Calculated properties

crystal; space group; case; method; result
ZrSn3Se8; #164; (0001) in-plane biaxial strain of +1.5%, no out-of-plane cell relaxation; PBE0@PBE; calculated direct band gap 1.769 eV
PdNiSi; #156; uniaxially strained by +1% along [1-100]; DFT-PBEsol; avg. transverse strain ε_T -0.585 %